## NaBi2InO6 in P3
r2SCAN results
calculated band gap volume deformation potential: -3.87 eV
band gap pressure coefficient: 38.0 meV per GPa
calculated change in the minimum direct gap per unit volumetric strain: -3.69 eV

## Li5OBr3 in Immm, #71
r2SCAN results
calculated band gap volume deformation potential: -3.75 eV
band gap pressure coefficient: 114.3 meV per GPa
calculated change in the minimum direct gap per unit volumetric strain: -3.64 eV

## K2Te in Fm-3m
r2SCAN+rVV10 results
calculated band gap volume deformation potential: -2.34 eV
band gap pressure coefficient: 154.5 meV per GPa
calculated change in the minimum direct gap per unit volumetric strain: -2.74 eV

## SrTa2Cl12 in I-42d
r2SCAN+rVV10 results
calculated band gap volume deformation potential: 0.66 eV
band gap pressure coefficient: -50.9 meV per GPa
calculated change in the minimum direct gap per unit volumetric strain: 0.35 eV

## CsBi2ClF6 in Imm2
r2SCAN+rVV10 results
calculated band gap volume deformation potential: -0.69 eV
band gap pressure coefficient: 22.8 meV per GPa
calculated change in the minimum direct gap per unit volumetric strain: -0.85 eV

## BeB2S4 in I-4, #82
r2SCAN results
calculated band gap volume deformation potential: 1.87 eV
band gap pressure coefficient: -19.4 meV per GPa
calculated change in the minimum direct gap per unit volumetric strain: 1.87 eV

## half-Heusler TiCoAs in F-43m, #216
r2SCAN results
calculated band gap volume deformation potential: -1.73 eV
band gap pressure coefficient: 9.8 meV per GPa
calculated change in the minimum direct gap per unit volumetric strain: -2.71 eV

## tetragonal scheelite bismuth vanadate in I41/a, #88
r2SCAN+rVV10 results
calculated band gap volume deformation potential: 3.72 eV
band gap pressure coefficient: -25.7 meV per GPa
calculated change in the minimum direct gap per unit volumetric strain: 3.16 eV

## Se6Br2 in C2
r2SCAN+rVV10 results
calculated band gap volume deformation potential: 0.22 eV
band gap pressure coefficient: -18.1 meV per GPa
calculated change in the minimum direct gap per unit volumetric strain: 1.36 eV

## LiMgZn3P3 in Cm, #8
r2SCAN+rVV10 results
calculated band gap volume deformation potential: 2.04 eV
band gap pressure coefficient: -28.3 meV per GPa
calculated change in the minimum direct gap per unit volumetric strain: 1.63 eV

## fluorite-type strontium bromide
r2SCAN+rVV10 results
calculated band gap volume deformation potential: -3.00 eV
band gap pressure coefficient: 91.3 meV per GPa
calculated change in the minimum direct gap per unit volumetric strain: 1.13 eV

## Cs3Pb2I2Br5 in I4/mmm, #139
r2SCAN+rVV10 results
calculated band gap volume deformation potential: 1.20 eV
band gap pressure coefficient: -72.2 meV per GPa
calculated change in the minimum direct gap per unit volumetric strain: 1.20 eV

## ScCuAsBr in P-3m1, #164
r2SCAN results
calculated band gap volume deformation potential: 1.10 eV
calculated change in the minimum direct gap per unit volumetric strain: 0.45 eV